Calculated properties

crystal; space group; system; method; result
NaInS2; I41/amd; -; r2SCAN+rVV10; first-step mass loss due to S release 19.1 %
Th₂SeS₃; No. 11; species: S Th2S3, start: crystal; rev-vdW-DF2; "first-step mass loss due to S release 1.5 %; first-stage gravimetric Th₂S₃ release capacity 26.3 %"
LaTh₂PS₄; No. 33; -; r2SCAN+rVV10; first-step mass loss due to S release 2.1 %